Calculated properties

Formula	Symmetry	Theory	Remark	Result
CdHgTe$_{3}$Zn	Imm2	PBEsol	-	G$_{VRH}$ 16.44 GPa; Young's modulus E in the Hill approximation 43.91 GPa; Poisson's ratio (Hill) 0.335; polycrystalline P-wave velocity 3.180 km/s; speed of sound (shear waves, polycrystal) 1.584 km/s
SnGeSb4Te5S3	Cm	SevenNet-0 (machine-learned potential)	doubtful: it includes the strain energy of another functional's geometry	ΔH$_{mix}$ relative to SnGeSb$_{4}$Te$_{8}$ (Cm) and SnGeSb$_{4}$S$_{8}$ (Cm) 18.17 meV atom⁻¹